With HSE06, we obtain for S substituting for Si, plus added H, near the SiO2/Si(001) interface in structural model 3 (Si side of interface 1, d = 3.7 Å) (remark: one site in one model; not checked against measurements) a BE w.r.t. interstitial H at 8.3 Å into Si (BE > 0 if bound, E_F = E_VBM of Si) of 1.53 eV, an energy required to move the bound H to an interstitial site 8.3 Å into the Si when the Fermi level lies at mid-gap of Si of 2.10 eV and an energy released on capture of an interstitial H atom from 8.3 Å inside the Si (E_C − E_F = 0 in Si) of 1.50 eV.